First-principles data

Within PBEsol on HSE06 geometries, a pair made of a Zn substitutional on Al and a vacancy on the Al sublattice in w-AlN (charge -1, spin 3/2, about Cs symmetry, nucleus: Al with 4 N at 1.83 to 1.90 Å, 3.86 Å from the atom with the most spin, mean of 2 alike) is found to have a ²⁷Al quadrupolar coupling constant of -6.36 MHz and a Voronoi spin population of the atom of 0.005 electrons.
A pair made of a Cl substitutional on O and a Ga substitutional on Al in sapphire (Al$_2$O$_3$) (charge +2, spin 1/2, about C1 symmetry, nucleus: Al with 6 O at 1.81 to 2.02 Å, 1.86 Å from the atom with the most spin) was studied in PBEsol on HSE06 geometries (remark: the sign means little, as η is near 1), where its ²⁷Al quadrupolar coupling constant equals -3.47 MHz.
Within DD-PBE0 on HSE06 geometries, a pair made of an Al substitutional on Hf and a Si substitutional on Hf in ordered Hf$_{0.5}$Zr$_{0.5}$O$_2$ (space group No. 7) (polar orthorhombic phase, Hf and Zr in alternate (001) planes, charge 0, spin 1/2, about C1 symmetry, nucleus: Al with 6 O at 1.83 to 2.08 Å, part of the defect, 1.83 Å from the atom with the most spin) (remark: a lower, rearranged state exists) is found to have a ²⁷Al quadrupolar coupling constant of -7.72 MHz and a Voronoi spin population of the atom of -0.009 electrons.
A pair made of an Al substitutional on In and a Mg substitutional on In in bixbyite In$_2$O$_3$ (charge 0, spin 1/2, on the In site with 6 O at a mean 2.18 Å and the In site with 6 O at a mean 2.19 Å, about C1 symmetry, nucleus: Al with 6 O at 1.92 to 2.02 Å, part of the defect, 1.97 Å from the atom with the most spin) was studied in r²SCAN on HSE06 geometries (remark: a lower, rearranged state exists), where its ²⁷Al quadrupolar coupling constant equals 4.32 MHz and its Voronoi spin population of the atom equals -0.009 electrons.
A pair made of an Al substitutional on Si and a B substitutional on Si in sinoite (Si$_2$N$_2$O) (charge -1, spin 1/2, about C1 symmetry, nucleus: Al with 1 O at 1.71 Å and 3 N at 1.80 to 1.90 Å, part of the defect, 1.9 Å from the atom with the most spin) was studied in HSE (remark: the sign means little, as η is near 1), where its ²⁷Al quadrupolar coupling constant equals 5.58 MHz and its EFG asymmetry parameter η equals 0.92.
Within DD-PBE0 on HSE06 geometries, a pair made of an Al substitutional on Ti and an interstitial H atom in anatase (TiO$_2$) (charge +1, spin 1/2, about Cs symmetry, nucleus: Al with 6 O at 1.84 to 1.98 Å, part of the defect, 1.92 Å from the atom with the most spin) (remark: a lower, rearranged state exists) is found to have a ²⁷Al quadrupolar coupling constant of -3.04 MHz and a Voronoi spin population of the atom of -0.007 electrons.